Relaxed structures from a DFT study of the reaction O-AlMeCl* + O3 → O-AlCl(OOOMe)* (oxidant's insertion; following O-H* + AlMe2Cl → O-AlMeCl* + CH4; the grafted Al is bonded to one O and two OH of the surface) on hydroxylated α-Al2O3(0001), with 15.3 bridging OH per nm²

They can include metastable forms and reference structures, such as a clean host or a free molecule. Learned potentials proposed many of the starting structures, and made any amorphous part.

A slab (Al50CClH23O84), relaxed in r2SCAN+rVV10 with the first 35 atoms held:
159
Lattice="12.5758 0 0 -6.2879 10.891 0 0 0 25" pbc="T T F"
Al 0.001 0 6
Al 8.085 1.556 6
Al 3.594 3.112 6
Al -0.897 4.668 6
Al 7.187 6.224 6
Al 2.696 7.78 6
Al -1.796 9.335 6
O 11.002 0.59 6.137
O 1.299 1.069 6.137
O 3.871 1.453 6.137
O 6.511 2.146 6.137
O 9.383 2.625 6.137
O -0.621 3.009 6.137
O 2.019 3.702 6.137
O 4.892 4.181 6.137
O 7.464 4.565 6.137
O -2.472 5.258 6.137
O 0.401 5.737 6.137
O 2.972 6.121 6.137
O 5.612 6.814 6.137
O -4.091 7.293 6.137
O -1.519 7.677 6.137
O 1.121 8.369 6.137
O 3.994 8.848 6.137
O 6.565 9.233 6.137
O -3.37 9.925 6.137
O -0.498 10.404 6.137
O 2.074 10.788 6.137
Al 5.39 1.038 7.002
Al 0.899 2.594 7.002
Al 8.984 4.149 7.002
Al 4.492 5.705 7.002
Al 0.001 7.261 7.002
Al -4.49 8.817 7.002
Al 3.594 10.373 7.002
Al 2.696 0.52 7.28
Al 10.781 2.076 7.282
Al 6.288 3.63 7.28
Al 1.796 5.185 7.282
Al -2.693 6.742 7.283
Al 5.391 8.301 7.279
Al 0.897 9.854 7.279
O 4.276 0.061 8.277
O 6.79 0.554 8.27
O 9.599 0.933 8.279
O -0.217 1.624 8.28
O 2.296 2.117 8.275
O 5.106 2.488 8.274
O 7.866 3.182 8.287
O 10.38 3.672 8.279
O 0.614 4.046 8.28
O 3.377 4.735 8.28
O 5.892 5.232 8.28
O 8.694 5.598 8.287
O -1.114 6.287 8.283
O 1.399 6.78 8.276
O 4.21 7.158 8.281
O 6.966 7.846 8.285
O -3.094 8.336 8.279
O -0.283 8.709 8.276
O 2.483 9.401 8.279
O 4.994 9.896 8.28
O -4.773 10.269 8.276
Al 0.006 0.007 9.15
Al 8.085 1.548 9.147
Al 2.692 7.779 9.138
Al 3.592 3.107 9.154
Al -0.896 4.665 9.159
Al 7.184 6.227 9.151
Al -1.791 9.329 9.153
Al 5.377 1.026 9.604
Al 0.899 2.603 9.618
Al 8.978 4.151 9.616
Al 4.478 5.707 9.609
Al -0.001 7.254 9.617
Al -4.484 8.823 9.608
Al 3.594 10.378 9.613
O 3.863 1.677 10.446
O 6.702 2.014 10.436
O 4.715 4.084 10.447
O 8.366 0.119 10.466
O 11.186 0.481 10.472
O 1.113 0.97 10.467
O 9.194 2.522 10.467
O -0.625 3.235 10.466
O 2.209 3.597 10.469
O 7.434 4.795 10.493
O -2.295 5.148 10.471
O 0.22 5.629 10.476
O 2.97 6.353 10.467
O 5.782 6.698 10.494
O 8.293 7.184 10.464
O -1.521 7.898 10.463
O 1.308 8.266 10.453
O 3.818 8.743 10.471
O 6.571 9.466 10.453
O -3.184 9.814 10.465
O -0.68 10.295 10.461
Al 6.272 3.575 11.317
Al 2.704 0.526 11.396
Al 10.781 2.082 11.396
Al 1.819 5.175 11.436
Al -2.692 6.742 11.395
Al 5.416 8.321 11.353
Al 0.903 9.855 11.393
Al -0.019 0.035 11.724
Al 8.064 1.584 11.725
Al 3.566 3.149 11.737
Al -0.914 4.694 11.732
Al 7.169 6.262 11.73
Al 2.663 7.792 11.687
Al -1.815 9.358 11.723
O 5.136 2.673 12.498
O 6.94 0.45 12.596
O 9.598 1.112 12.574
O -0.429 1.546 12.63
O 2.454 1.997 12.609
O 7.635 3.142 12.581
O -2.057 3.566 12.601
H 8.403 3.74 12.601
O 0.616 4.213 12.581
O 3.201 4.669 12.612
O 8.689 5.768 12.575
O -1.33 6.213 12.629
O 1.54 6.686 12.592
O 4.234 7.309 12.617
O 6.771 7.793 12.605
O -2.95 8.227 12.599
H 7.524 8.408 12.636
O -0.272 8.884 12.567
O 2.292 9.304 12.619
O 5.145 9.768 12.609
H 3.022 9.946 12.643
O -4.772 10.438 12.569
O -2.216 10.878 12.618
H 4.817 0.611 12.65
H 0.322 2.164 12.663
H -0.581 6.833 12.65
O 5.998 5.225 12.791
H 5.281 2.845 13.446
H 4.232 7.87 13.402
H 5.577 9.5 13.425
H 7.262 0.215 13.468
H 9.772 1.335 13.488
H 2.821 1.77 13.468
H -1.71 3.306 13.457
H 0.815 4.4 13.498
H 6.492 4.719 13.46
H 8.858 5.988 13.491
H 1.802 6.525 13.503
H -2.598 7.962 13.451
H -0.109 9.123 13.479
H -4.596 10.698 13.473
Al 4.307 5.533 13.647
H 2.993 7.489 15.002
Cl 5.062 3.898 15.198
C 3.596 6.589 15.191
H 3.009 5.937 15.844
H 4.436 6.915 15.818

A slab (Al50CClH23O87), relaxed in r2SCAN+rVV10 with the first 35 atoms held:
162
Lattice="12.5758 0 0 -6.2879 10.891 0 0 0 25" pbc="T T F"
Al 0.001 0 6
Al 8.085 1.556 6
Al 3.594 3.112 6
Al -0.897 4.668 6
Al 7.187 6.224 6
Al 2.696 7.78 6
Al -1.796 9.335 6
O 11.002 0.59 6.137
O 1.299 1.069 6.137
O 3.871 1.453 6.137
O 6.511 2.146 6.137
O 9.383 2.625 6.137
O -0.621 3.009 6.137
O 2.019 3.702 6.137
O 4.892 4.181 6.137
O 7.464 4.565 6.137
O -2.472 5.258 6.137
O 0.401 5.737 6.137
O 2.972 6.121 6.137
O 5.612 6.814 6.137
O -4.091 7.293 6.137
O -1.519 7.677 6.137
O 1.121 8.369 6.137
O 3.994 8.848 6.137
O 6.565 9.233 6.137
O -3.37 9.925 6.137
O -0.498 10.404 6.137
O 2.074 10.788 6.137
Al 5.39 1.038 7.002
Al 0.899 2.594 7.002
Al 8.984 4.149 7.002
Al 4.492 5.705 7.002
Al 0.001 7.261 7.002
Al -4.49 8.817 7.002
Al 3.594 10.373 7.002
Al 2.695 0.52 7.281
Al 10.781 2.076 7.282
Al 6.288 3.63 7.279
Al 1.796 5.185 7.281
Al -2.692 6.742 7.282
Al 5.39 8.301 7.28
Al 0.897 9.854 7.28
O 4.276 0.062 8.277
O 6.79 0.554 8.271
O 9.599 0.933 8.277
O -0.215 1.624 8.278
O 2.296 2.117 8.274
O 5.107 2.489 8.274
O 7.867 3.181 8.286
O 10.381 3.672 8.28
O 0.615 4.045 8.278
O 3.378 4.736 8.28
O 5.893 5.234 8.281
O 8.696 5.598 8.285
O -1.116 6.288 8.281
O 1.398 6.781 8.274
O 4.21 7.158 8.283
O 6.964 7.844 8.287
O -3.095 8.337 8.279
O -0.285 8.71 8.275
O 2.485 9.4 8.282
O 4.993 9.893 8.283
O -4.775 10.269 8.276
Al 8.088 1.546 9.146
Al 7.188 6.225 9.145
Al 2.689 7.777 9.143
Al 0.004 0.009 9.152
Al 3.593 3.106 9.154
Al -0.894 4.666 9.158
Al -1.793 9.331 9.153
Al 5.375 1.027 9.605
Al 0.901 2.602 9.619
Al 8.984 4.149 9.614
Al 4.475 5.709 9.608
Al -0.004 7.256 9.614
Al -4.484 8.828 9.61
Al 3.597 10.372 9.618
O 3.861 1.682 10.447
O 6.706 2.013 10.438
O 4.72 4.085 10.443
O 1.304 8.27 10.447
O 8.367 0.117 10.465
O 11.19 0.486 10.46
O 1.115 0.971 10.47
O 9.195 2.521 10.468
O -0.623 3.235 10.466
O 2.21 3.603 10.465
O 7.441 4.796 10.487
O -2.295 5.147 10.472
O 0.213 5.625 10.464
O 2.964 6.359 10.462
O 5.769 6.693 10.515
O 8.294 7.185 10.461
O -1.522 7.9 10.463
O 3.816 8.727 10.486
O 6.571 9.464 10.454
O -3.185 9.818 10.466
O -0.683 10.297 10.461
Al 6.281 3.575 11.311
Al 2.703 0.535 11.407
Al 10.784 2.078 11.394
Al 1.813 5.184 11.421
Al -2.686 6.744 11.395
Al 5.416 8.327 11.365
Al 0.898 9.854 11.391
Al 12.558 0.029 11.728
Al 8.069 1.576 11.724
Al 3.563 3.168 11.735
Al -0.91 4.691 11.732
Al 7.186 6.268 11.714
Al 2.65 7.785 11.701
Al -1.822 9.362 11.724
O 5.138 2.675 12.488
O 5.114 9.772 12.549
O 6.94 0.451 12.599
O 9.602 1.112 12.572
O -0.43 1.542 12.63
O 2.455 2.018 12.608
O 7.648 3.137 12.588
O -2.053 3.565 12.602
H 8.429 3.719 12.597
O 0.626 4.214 12.578
O 3.223 4.729 12.577
O 8.692 5.773 12.579
O -1.325 6.213 12.627
O 1.486 6.691 12.551
H -0.573 6.83 12.634
O 6.738 7.769 12.605
O -2.952 8.226 12.599
O -0.281 8.892 12.571
O 2.281 9.304 12.616
H 3.021 9.934 12.632
O -4.772 10.44 12.571
O -2.218 10.882 12.62
H 4.816 0.613 12.652
H 0.324 2.156 12.666
O 4.148 7.266 12.737
H 7.461 8.414 12.689
O 6.046 5.164 12.768
H 5.229 2.819 13.444
H 6.59 4.678 13.411
H 7.278 0.204 13.463
H 9.781 1.319 13.489
H 2.796 1.828 13.487
H -1.705 3.298 13.456
H 0.838 4.399 13.493
H 8.852 6.027 13.488
H 1.615 6.538 13.496
H 4.147 7.892 13.506
H -2.592 7.967 13.45
H -0.126 9.151 13.479
H 5.289 9.582 13.479
H -4.611 10.681 13.484
Al 4.413 5.55 13.563
O 4.473 8.629 14.947
Cl 4.428 3.813 15.13
O 4.912 6.4 15.162
O 5.327 7.734 15.354
H 0.507 6.238 15.495
C 1.582 6.305 15.602
H 2.055 7.276 15.651
H 2.166 5.424 15.829

A slab (Al50CClH23O87), relaxed in r2SCAN+rVV10 with the first 35 atoms held:
162
Lattice="12.5758 0 0 -6.2879 10.891 0 0 0 25" pbc="T T F"
Al 0.001 0 6
Al 8.085 1.556 6
Al 3.594 3.112 6
Al -0.897 4.668 6
Al 7.187 6.224 6
Al 2.696 7.78 6
Al -1.796 9.335 6
O 11.002 0.59 6.137
O 1.299 1.069 6.137
O 3.871 1.453 6.137
O 6.511 2.146 6.137
O 9.383 2.625 6.137
O -0.621 3.009 6.137
O 2.019 3.702 6.137
O 4.892 4.181 6.137
O 7.464 4.565 6.137
O -2.472 5.258 6.137
O 0.401 5.737 6.137
O 2.972 6.121 6.137
O 5.612 6.814 6.137
O -4.091 7.293 6.137
O -1.519 7.677 6.137
O 1.121 8.369 6.137
O 3.994 8.848 6.137
O 6.565 9.233 6.137
O -3.37 9.925 6.137
O -0.498 10.404 6.137
O 2.074 10.788 6.137
Al 5.39 1.038 7.002
Al 0.899 2.594 7.002
Al 8.984 4.149 7.002
Al 4.492 5.705 7.002
Al 0.001 7.261 7.002
Al -4.49 8.817 7.002
Al 3.594 10.373 7.002
Al 2.696 0.521 7.28
Al 10.781 2.077 7.283
Al 6.288 3.63 7.28
Al 1.796 5.185 7.282
Al -2.692 6.742 7.282
Al 5.39 8.301 7.279
Al 0.897 9.854 7.28
O 4.276 0.062 8.277
O 6.791 0.555 8.271
O 9.599 0.933 8.28
O -0.217 1.623 8.28
O 2.296 2.117 8.275
O 5.106 2.488 8.273
O 7.867 3.181 8.286
O 10.38 3.672 8.279
O 0.614 4.045 8.278
O 3.377 4.736 8.28
O 5.892 5.233 8.278
O 8.695 5.598 8.285
O -1.115 6.287 8.281
O 1.399 6.781 8.275
O 4.209 7.159 8.283
O 6.966 7.845 8.285
O -3.094 8.337 8.279
O -0.284 8.71 8.275
O 2.485 9.401 8.282
O 4.994 9.895 8.283
O -4.773 10.269 8.276
Al 0.007 0.009 9.15
Al 8.086 1.548 9.148
Al 7.186 6.224 9.146
Al 2.69 7.777 9.141
Al 3.592 3.107 9.155
Al -0.895 4.666 9.159
Al -1.79 9.33 9.153
Al 5.376 1.028 9.604
Al 0.9 2.605 9.62
Al 8.982 4.15 9.615
Al 4.474 5.705 9.608
Al -0.002 7.253 9.618
Al -4.481 8.823 9.607
Al 3.594 10.376 9.615
O 3.863 1.679 10.448
O 6.703 2.016 10.439
O 4.719 4.082 10.443
O 1.306 8.273 10.447
O 8.366 0.12 10.467
O 11.186 0.477 10.476
O 1.112 0.97 10.468
O 9.195 2.522 10.469
O -0.628 3.231 10.462
O 2.212 3.6 10.467
O 7.437 4.794 10.489
O -2.295 5.147 10.47
O 0.217 5.626 10.469
O 2.969 6.359 10.468
O 5.777 6.695 10.496
O 8.294 7.183 10.461
O -1.522 7.9 10.462
O 3.82 8.741 10.485
O 6.573 9.466 10.452
O -3.185 9.816 10.465
O -0.683 10.298 10.461
Al 6.274 3.578 11.319
Al 5.422 8.319 11.339
Al 2.702 0.531 11.396
Al 10.782 2.081 11.398
Al 1.818 5.18 11.446
Al -2.687 6.741 11.394
Al 0.897 9.859 11.393
Al 12.555 0.031 11.726
Al 8.066 1.583 11.725
Al 3.567 3.159 11.736
Al -0.909 4.692 11.733
Al 7.177 6.258 11.719
Al 2.646 7.793 11.694
Al -1.82 9.359 11.723
O 5.136 2.671 12.501
O 6.938 0.454 12.597
H 4.814 0.612 12.65
O 9.6 1.109 12.577
O -0.427 1.542 12.633
O 2.454 2.006 12.609
O 7.64 3.141 12.586
O -2.052 3.564 12.604
H 8.41 3.736 12.603
O 0.623 4.215 12.565
O 3.227 4.691 12.598
O 8.69 5.768 12.575
O -1.331 6.213 12.624
O 1.508 6.694 12.568
H -0.573 6.822 12.648
O 6.759 7.781 12.592
O -2.954 8.226 12.598
H 7.509 8.399 12.642
O -0.278 8.892 12.567
O 2.285 9.309 12.621
O 5.15 9.749 12.616
H 3.012 9.953 12.644
O -4.773 10.438 12.569
O -2.22 10.88 12.619
H 0.325 2.16 12.654
O 4.187 7.292 12.671
O 6.01 5.201 12.768
H 5.266 2.849 13.447
H 6.52 4.717 13.44
H 4.283 7.929 13.392
H -2.598 7.961 13.449
H 5.598 9.484 13.426
H 7.263 0.214 13.468
H 9.771 1.341 13.489
H 2.816 1.777 13.47
H -1.699 3.315 13.462
H 0.817 4.299 13.505
H 8.857 5.998 13.489
H 1.708 6.568 13.502
H -0.122 9.135 13.479
H -4.592 10.686 13.476
Al 4.344 5.567 13.624
O 3.008 6.223 14.894
O 5.083 6.879 15.051
H 0.545 2.607 15.175
Cl 4.901 3.943 15.2
H 2.082 3.655 15.423
C 1.02 3.501 15.556
O 3.876 6.985 15.624
H 0.457 4.181 16.178

A slab (Al50CClH23O87), relaxed in r2SCAN+rVV10 with the first 35 atoms held:
162
Lattice="12.5758 0 0 -6.2879 10.891 0 0 0 25" pbc="T T F"
Al 0.001 0 6
Al 8.085 1.556 6
Al 3.594 3.112 6
Al -0.897 4.668 6
Al 7.187 6.224 6
Al 2.696 7.78 6
Al -1.796 9.335 6
O 11.002 0.59 6.137
O 1.299 1.069 6.137
O 3.871 1.453 6.137
O 6.511 2.146 6.137
O 9.383 2.625 6.137
O -0.621 3.009 6.137
O 2.019 3.702 6.137
O 4.892 4.181 6.137
O 7.464 4.565 6.137
O -2.472 5.258 6.137
O 0.401 5.737 6.137
O 2.972 6.121 6.137
O 5.612 6.814 6.137
O -4.091 7.293 6.137
O -1.519 7.677 6.137
O 1.121 8.369 6.137
O 3.994 8.848 6.137
O 6.565 9.233 6.137
O -3.37 9.925 6.137
O -0.498 10.404 6.137
O 2.074 10.788 6.137
Al 5.39 1.038 7.002
Al 0.899 2.594 7.002
Al 8.984 4.149 7.002
Al 4.492 5.705 7.002
Al 0.001 7.261 7.002
Al -4.49 8.817 7.002
Al 3.594 10.373 7.002
Al 2.695 0.52 7.281
Al 10.781 2.076 7.283
Al 6.288 3.63 7.28
Al 1.796 5.185 7.281
Al -2.692 6.742 7.282
Al 5.391 8.301 7.279
Al 0.897 9.854 7.279
O 4.276 0.062 8.277
O 6.79 0.554 8.27
O 9.599 0.933 8.279
O -0.217 1.624 8.28
O 2.295 2.117 8.276
O 5.106 2.489 8.275
O 7.867 3.181 8.287
O 10.381 3.672 8.28
O 0.615 4.045 8.279
O 3.378 4.735 8.28
O 5.892 5.232 8.279
O 8.695 5.598 8.286
O -1.116 6.287 8.281
O 1.398 6.781 8.273
O 4.21 7.158 8.282
O 6.966 7.845 8.285
O -3.094 8.337 8.279
O -0.284 8.71 8.275
O 2.484 9.401 8.28
O 4.994 9.895 8.281
O -4.774 10.269 8.277
Al 8.086 1.547 9.147
Al 7.186 6.225 9.147
Al 2.69 7.778 9.137
Al 0.006 0.008 9.152
Al 3.592 3.106 9.156
Al -0.894 4.666 9.158
Al -1.792 9.331 9.154
Al 5.375 1.027 9.605
Al 0.9 2.602 9.62
Al 8.983 4.15 9.615
Al 4.476 5.708 9.606
Al -0.004 7.255 9.615
Al -4.482 8.825 9.609
Al 3.595 10.375 9.615
O 3.862 1.681 10.448
O 6.704 2.013 10.437
O 4.717 4.088 10.448
O 1.305 8.27 10.448
O 8.366 0.118 10.466
O 11.187 0.479 10.471
O 1.113 0.97 10.47
O 9.195 2.521 10.469
O -0.623 3.234 10.467
O 2.21 3.602 10.471
O 7.438 4.794 10.491
O -2.294 5.147 10.471
O 0.215 5.627 10.467
O 2.963 6.356 10.46
O 5.781 6.692 10.498
O 8.296 7.184 10.461
O -1.521 7.9 10.463
O 3.819 8.737 10.477
O 6.571 9.464 10.453
O -3.184 9.818 10.466
O -0.681 10.297 10.462
Al 6.278 3.573 11.312
Al 2.702 0.533 11.404
Al 10.783 2.079 11.398
Al 1.813 5.18 11.43
Al -2.686 6.743 11.396
Al 5.42 8.318 11.35
Al 0.9 9.856 11.394
Al 12.554 0.028 11.73
Al 8.068 1.58 11.726
Al 3.564 3.165 11.742
Al -0.911 4.691 11.732
Al 7.184 6.264 11.719
Al 2.652 7.789 11.686
Al -1.819 9.362 11.724
O 5.138 2.679 12.493
O 6.941 0.451 12.598
O 9.601 1.111 12.574
O -0.43 1.541 12.632
O 2.455 2.011 12.611
O 7.641 3.141 12.585
O -2.053 3.565 12.603
H 8.416 3.729 12.599
O 0.621 4.218 12.582
O 3.214 4.711 12.603
O 8.695 5.77 12.576
O -1.326 6.214 12.627
O 1.514 6.691 12.568
H -0.579 6.835 12.641
O 4.2 7.276 12.638
O 6.755 7.778 12.597
O -2.952 8.228 12.597
O -0.277 8.889 12.569
O 2.289 9.3 12.617
O 5.133 9.756 12.6
H 3.022 9.938 12.644
O -4.773 10.44 12.571
O -2.217 10.881 12.619
H 4.815 0.614 12.653
H 0.322 2.156 12.673
H 7.491 8.41 12.664
O 6.031 5.203 12.788
H 5.248 2.845 13.446
H 6.548 4.697 13.439
H 4.224 7.905 13.375
H 7.264 0.215 13.47
H 9.782 1.315 13.491
H 2.804 1.797 13.481
H -1.705 3.3 13.457
H 0.813 4.444 13.495
H 8.857 6.008 13.49
H 1.628 6.517 13.508
H -2.608 7.972 13.455
H -0.12 9.136 13.48
H 5.49 9.539 13.468
H -4.605 10.675 13.484
Al 4.377 5.562 13.587
O 4.126 7.992 15.136
Cl 4.737 3.88 15.161
O 4.28 6.496 15.155
H 0.095 5.467 15.44
H 1.834 4.763 15.632
C 1.159 5.606 15.582
O 5.156 8.583 15.571
H 1.539 6.582 15.846

A slab (Al50CClH23O87), relaxed in r2SCAN+rVV10 with the first 35 atoms held:
162
Lattice="12.5758 0 0 -6.2879 10.891 0 0 0 25" pbc="T T F"
Al 0.001 0 6
Al 8.085 1.556 6
Al 3.594 3.112 6
Al -0.897 4.668 6
Al 7.187 6.224 6
Al 2.696 7.78 6
Al -1.796 9.335 6
O 11.002 0.59 6.137
O 1.299 1.069 6.137
O 3.871 1.453 6.137
O 6.511 2.146 6.137
O 9.383 2.625 6.137
O -0.621 3.009 6.137
O 2.019 3.702 6.137
O 4.892 4.181 6.137
O 7.464 4.565 6.137
O -2.472 5.258 6.137
O 0.401 5.737 6.137
O 2.972 6.121 6.137
O 5.612 6.814 6.137
O -4.091 7.293 6.137
O -1.519 7.677 6.137
O 1.121 8.369 6.137
O 3.994 8.848 6.137
O 6.565 9.233 6.137
O -3.37 9.925 6.137
O -0.498 10.404 6.137
O 2.074 10.788 6.137
Al 5.39 1.038 7.002
Al 0.899 2.594 7.002
Al 8.984 4.149 7.002
Al 4.492 5.705 7.002
Al 0.001 7.261 7.002
Al -4.49 8.817 7.002
Al 3.594 10.373 7.002
Al 2.695 0.52 7.281
Al 10.781 2.076 7.282
Al 6.288 3.63 7.279
Al 1.796 5.185 7.281
Al -2.692 6.743 7.282
Al 5.39 8.301 7.28
Al 0.897 9.854 7.28
O 4.276 0.062 8.277
O 6.79 0.554 8.271
O 9.599 0.933 8.276
O -0.215 1.624 8.278
O 2.296 2.117 8.274
O 5.107 2.489 8.274
O 7.867 3.181 8.287
O 10.381 3.672 8.28
O 0.615 4.045 8.278
O 3.378 4.736 8.28
O 5.893 5.234 8.281
O 8.696 5.598 8.285
O -1.116 6.288 8.281
O 1.398 6.781 8.274
O 4.21 7.158 8.283
O 6.964 7.844 8.287
O -3.095 8.337 8.279
O -0.285 8.71 8.275
O 2.485 9.4 8.282
O 4.993 9.893 8.283
O -4.775 10.269 8.277
Al 8.088 1.546 9.146
Al 7.188 6.225 9.145
Al 2.689 7.777 9.143
Al 0.004 0.009 9.152
Al 3.593 3.106 9.154
Al -0.894 4.666 9.158
Al -1.793 9.331 9.153
Al 5.375 1.027 9.605
Al 0.9 2.602 9.618
Al 8.984 4.149 9.614
Al 4.475 5.709 9.608
Al -0.004 7.256 9.614
Al -4.485 8.828 9.61
Al 3.597 10.372 9.618
O 3.862 1.682 10.447
O 6.705 2.013 10.438
O 4.72 4.085 10.444
O 1.303 8.27 10.447
O 8.367 0.117 10.465
O 11.19 0.486 10.46
O 1.115 0.971 10.47
O 9.195 2.521 10.468
O -0.623 3.235 10.466
O 2.211 3.603 10.465
O 7.441 4.796 10.488
O -2.296 5.147 10.472
O 0.213 5.625 10.464
O 2.964 6.358 10.462
O 5.769 6.693 10.516
O 8.294 7.185 10.461
O -1.522 7.9 10.463
O 3.816 8.727 10.485
O 6.57 9.463 10.454
O -3.185 9.818 10.466
O -0.683 10.297 10.461
Al 6.281 3.575 11.311
Al 2.703 0.535 11.406
Al 10.784 2.078 11.394
Al 1.812 5.184 11.421
Al -2.686 6.743 11.395
Al 5.415 8.326 11.367
Al 0.898 9.854 11.391
Al 12.558 0.029 11.728
Al 8.069 1.576 11.724
Al 3.563 3.168 11.735
Al -0.911 4.691 11.732
Al 7.186 6.269 11.714
Al 2.65 7.785 11.7
Al -1.822 9.362 11.724
O 5.138 2.676 12.489
O 5.114 9.773 12.549
O 6.941 0.451 12.6
O 9.601 1.112 12.573
O -0.43 1.542 12.63
O 2.455 2.018 12.608
O 7.648 3.137 12.588
O -2.053 3.565 12.602
H 8.429 3.719 12.597
O 0.626 4.214 12.577
O 3.222 4.728 12.578
O 8.692 5.773 12.58
O -1.325 6.213 12.627
O 1.486 6.691 12.551
H -0.572 6.83 12.634
O 6.738 7.769 12.606
O -2.951 8.226 12.599
O -0.281 8.892 12.571
O 2.281 9.305 12.615
H 3.022 9.933 12.632
O -4.771 10.441 12.571
O -2.218 10.882 12.62
H 4.816 0.613 12.652
H 0.324 2.156 12.665
O 4.148 7.267 12.735
H 7.461 8.415 12.689
O 6.045 5.165 12.768
H 5.229 2.82 13.444
H 6.589 4.679 13.413
H 7.283 0.201 13.462
H 9.781 1.319 13.489
H 2.796 1.828 13.488
H -1.706 3.298 13.456
H 0.841 4.393 13.493
H 8.85 6.028 13.489
H 1.617 6.539 13.495
H 4.141 7.893 13.508
H -2.591 7.967 13.45
H -0.127 9.153 13.479
H 5.282 9.584 13.479
H -4.61 10.682 13.483
Al 4.412 5.552 13.561
O 4.433 8.626 14.936
Cl 4.435 3.819 15.131
O 4.914 6.408 15.161
O 5.294 7.746 15.365
H 0.523 6.243 15.498
C 1.593 6.344 15.622
H 2.036 7.33 15.656
H 2.196 5.484 15.881

A slab (Al50CClH23O87), relaxed in r2SCAN+rVV10 with the first 35 atoms held:
162
Lattice="12.5758 0 0 -6.2879 10.891 0 0 0 25" pbc="T T F"
Al 0.001 0 6
Al 8.085 1.556 6
Al 3.594 3.112 6
Al -0.897 4.668 6
Al 7.187 6.224 6
Al 2.696 7.78 6
Al -1.796 9.335 6
O 11.002 0.59 6.137
O 1.299 1.069 6.137
O 3.871 1.453 6.137
O 6.511 2.146 6.137
O 9.383 2.625 6.137
O -0.621 3.009 6.137
O 2.019 3.702 6.137
O 4.892 4.181 6.137
O 7.464 4.565 6.137
O -2.472 5.258 6.137
O 0.401 5.737 6.137
O 2.972 6.121 6.137
O 5.612 6.814 6.137
O -4.091 7.293 6.137
O -1.519 7.677 6.137
O 1.121 8.369 6.137
O 3.994 8.848 6.137
O 6.565 9.233 6.137
O -3.37 9.925 6.137
O -0.498 10.404 6.137
O 2.074 10.788 6.137
Al 5.39 1.038 7.002
Al 0.899 2.594 7.002
Al 8.984 4.149 7.002
Al 4.492 5.705 7.002
Al 0.001 7.261 7.002
Al -4.49 8.817 7.002
Al 3.594 10.373 7.002
Al 2.695 0.52 7.281
Al 10.781 2.076 7.283
Al 6.288 3.63 7.28
Al 1.796 5.185 7.281
Al -2.692 6.742 7.282
Al 5.39 8.301 7.279
Al 0.897 9.854 7.279
O 4.276 0.063 8.279
O 6.79 0.556 8.272
O 9.599 0.933 8.279
O -0.217 1.623 8.281
O 2.296 2.116 8.276
O 5.105 2.489 8.275
O 7.866 3.181 8.287
O 10.38 3.672 8.28
O 0.614 4.045 8.279
O 3.377 4.735 8.28
O 5.891 5.232 8.279
O 8.695 5.599 8.284
O -1.115 6.287 8.282
O 1.399 6.78 8.274
O 4.21 7.158 8.28
O 6.966 7.846 8.283
O -3.093 8.338 8.278
O -0.284 8.71 8.274
O 2.484 9.401 8.28
O 4.993 9.895 8.282
O -4.774 10.269 8.278
Al 8.087 1.548 9.149
Al 7.185 6.227 9.144
Al 2.692 7.777 9.137
Al 0.005 0.007 9.154
Al 3.591 3.108 9.155
Al -0.895 4.665 9.158
Al -1.791 9.33 9.153
Al 5.378 1.028 9.605
Al 0.898 2.6 9.619
Al 8.98 4.151 9.615
Al 4.479 5.707 9.607
Al -0.001 7.254 9.615
Al -4.485 8.826 9.608
Al 3.595 10.374 9.616
O 6.698 2.019 10.445
O 4.714 4.083 10.449
O 1.308 8.267 10.444
O 8.365 0.121 10.464
O 11.185 0.479 10.474
O 1.112 0.968 10.47
O 3.866 1.679 10.455
O 9.193 2.523 10.469
O -0.624 3.234 10.468
O 2.207 3.596 10.47
O 7.438 4.798 10.485
O -2.294 5.147 10.47
O 0.217 5.628 10.473
O 2.97 6.35 10.464
O 5.781 6.702 10.492
O 8.299 7.186 10.457
O -1.52 7.9 10.46
O 3.819 8.736 10.478
O 6.57 9.465 10.455
O -3.183 9.815 10.467
O -0.681 10.296 10.462
Al 6.274 3.587 11.322
Al 2.701 0.524 11.398
Al 10.78 2.079 11.398
Al 1.81 5.177 11.437
Al -2.685 6.743 11.391
Al 5.417 8.321 11.366
Al 0.904 9.856 11.39
Al 12.554 0.028 11.732
Al 8.062 1.586 11.728
Al 3.563 3.146 11.736
Al -0.915 4.69 11.731
Al 7.182 6.272 11.711
Al 2.653 7.786 11.682
Al -1.813 9.359 11.725
O 5.131 2.689 12.525
O 6.939 0.451 12.598
O 9.596 1.113 12.574
O -0.431 1.543 12.634
O 2.45 1.996 12.608
O 7.633 3.146 12.586
O -2.058 3.564 12.601
H 8.403 3.742 12.608
O 0.612 4.214 12.588
O 3.198 4.667 12.605
O 8.691 5.769 12.572
O -1.327 6.213 12.626
O 1.539 6.684 12.589
H -0.569 6.822 12.649
O 6.775 7.789 12.595
O -2.945 8.225 12.6
H 7.516 8.416 12.643
O -0.269 8.884 12.559
O 2.289 9.303 12.607
O 5.138 9.762 12.609
H 3.025 9.936 12.642
O -4.77 10.434 12.569
O -2.216 10.878 12.622
H 4.821 0.605 12.655
H 0.318 2.161 12.671
O 5.996 5.228 12.738
O 4.229 7.303 12.651
H 6.484 4.762 13.44
H 4.133 7.885 13.441
H -2.58 7.955 13.447
H 7.27 0.201 13.463
H 9.777 1.323 13.49
H 2.808 1.761 13.468
H 5.285 2.882 13.462
H -1.707 3.304 13.456
H 0.798 4.456 13.496
H 8.855 6.014 13.482
H 1.839 6.555 13.503
H -0.085 9.087 13.476
H 5.506 9.492 13.456
H -4.598 10.674 13.48
Al 4.305 5.591 13.56
O 3.243 6.422 14.857
O 3.624 7.773 15.088
Cl 5.065 4.178 15.219
O 5.019 7.766 15.549
C 5.01 7.351 16.908
H 4.554 6.365 16.996
H 6.065 7.289 17.179
H 4.5 8.088 17.532
